{"formula": "WS2", "sg": "P63/mmc", "case": "2H, uniaxial tensile stress along [2-1-10]", "xc": "r2SCAN+rVV10", "transverse strain along [0001] at 1% tensile strain [%]": -0.1, "transverse strain along [0001] at 2.5% tensile strain [%]": -0.4, "transverse strain along [0001] at 5% tensile strain [%]": -0.8, "transverse strain along [0001] at 7.5% tensile strain [%]": -1.3, "transverse strain along [0001] at 10% tensile strain [%]": -1.7, "transverse strain along [0001] at 12.5% tensile strain [%]": -2.2}